{"formula": "Br3 Li1 Mg3 S2", "sg": "P3m1", "xc": "r2SCAN+rVV10", "crystal density [g/cm^3]": 3.26, "E_compound − E_competing phases [meV atom⁻¹]": 59, "cohesive energy [eV atom⁻¹]": 3.62}
{"formula": "F6 Fe1 Tl3", "sg": "Fm-3m", "xc": "r2SCAN+U", "crystal density [g/cm^3]": 7.01}
{"formula": "Na4 S2 Se2 Si1", "sg": "P2_12_12", "xc": "PBE", "crystal density [g/cm^3]": 2.50, "E_compound − E_competing phases [meV atom⁻¹]": 5, "cohesive energy [eV atom⁻¹]": 3.27}
{"formula": "ordered Cs0.5Na1.5ThF6", "sg": "R3", "xc": "r²SCAN", "crystal density [g/cm^3]": 5.03, "E_compound − E_competing phases [meV atom⁻¹]": 33}
{"formula": "Na1 Sb1 Se2", "sg": "P2/c", "xc": "r2SCAN+rVV10", "crystal density [g/cm^3]": 4.74, "E_compound − E_competing phases [meV atom⁻¹]": -54, "cohesive energy [eV atom⁻¹]": 3.08, "expt.": "Na1 Sb1 Se2 (β, NaCl type, high-temperature modification, Fm-3m): density 4.73 g/cm³ (X-ray density)"}
{"formula": "La2TmMg", "sg": "P4/mmm", "xc": "PBE", "crystal density [g/cm^3]": 6.07, "E_compound − E_competing phases [meV atom⁻¹]": 70, "electronic density of states at the Fermi level N(EF) [per eV per atom]": 1.39}
{"formula": "Co1 Si1 Ta1", "sg": "Pnma", "case": "spin polarisation off", "xc": "r²SCAN", "crystal density [g/cm^3]": 11.38, "cohesive energy [eV atom⁻¹]": 6.46, "electronic density of states at the Fermi level N(EF) [per eV per atom]": 0.216}
{"formula": "iron orthoniobate", "sg": "I4_1md", "xc": "r²SCAN", "crystal density [g/cm^3]": 5.31, "E_compound − E_competing phases [meV atom⁻¹]": 31, "cohesive energy [eV atom⁻¹]": 6.10}
{"formula": "F7 Li3 Ni3 O1", "sg": "R3m", "xc": "r2SCAN+U", "crystal density [g/cm^3]": 3.92, "E_compound − E_competing phases [meV atom⁻¹]": 51}
{"formula": "Cu2 Li1 Si1", "sg": "Fm-3m", "xc": "PBE", "crystal density [g/cm^3]": 5.63, "E_compound − E_competing phases [meV atom⁻¹]": -48, "cohesive energy [eV atom⁻¹]": 3.53, "electronic density of states at the Fermi level N(EF) [per eV per atom]": 0.23}
{"formula": "LaSc(BO3)2", "sg": "R-3c", "xc": "PBE", "crystal density [g/cm^3]": 4.15, "cohesive energy [eV atom⁻¹]": 7.01}
{"formula": "BaFe2TeSe2", "sg": "Pm", "xc": "r²SCAN", "crystal density [g/cm^3]": 5.45, "cohesive energy [eV atom⁻¹]": 4.12}